| compound | method | remark | result |
|---|---|---|---|
| In0.0625Al0.9375As0.375P0.625/In0.375Ga0.625P heterojunction on a (001) GaAs substrate | HSE06 with spin–orbit coupling | - | band offset CBM(In0.375Ga0.625P) − CBM(In0.0625Al0.9375As0.375P0.625) 0.314 eV; band offset VBM(In0.0625Al0.9375As0.375P0.625) − VBM(In0.375Ga0.625P) -0.271 eV; calculated band gap E_g of In0.0625Al0.9375As0.375P0.625 1.909 eV; calculated band gap E_g of In0.375Ga0.625P 1.951 eV |
| Al0.75Ga0.25As/Al0.9375Ga0.0625As0.875P0.125 heterojunction on a (001) GaAs substrate | HSE06 with spin–orbit coupling | - | band offset CBM(Al0.9375Ga0.0625As0.875P0.125) − CBM(Al0.75Ga0.25As) -0.158 eV; band offset VBM(Al0.75Ga0.25As) − VBM(Al0.9375Ga0.0625As0.875P0.125) 0.162 eV; calculated band gap E_g of Al0.75Ga0.25As 1.961 eV; calculated band gap E_g of Al0.9375Ga0.0625As0.875P0.125 1.964 eV |
| PbSnO3/BaZr0.75Sn0.25O3 heterojunction on a (001) BaZr0.75Sn0.25O3 substrate | a dielectric-dependent hybrid with spin–orbit coupling | this method failed a lab check: barrier for electrons | band offset CBM(BaZr0.75Sn0.25O3) − CBM(PbSnO3) 1.857 eV |
| GaAs/In0.4375Ga0.5625As0.25P0.75 heterojunction on a (110) GaAs substrate | HSE06 with spin–orbit coupling | - | band offset CBM(In0.4375Ga0.5625As0.25P0.75) − CBM(GaAs) 0.072 eV; band offset VBM(GaAs) − VBM(In0.4375Ga0.5625As0.25P0.75) 0.284 eV; calculated band gap E_g of GaAs 1.304 eV; calculated band gap E_g of In0.4375Ga0.5625As0.25P0.75 1.661 eV |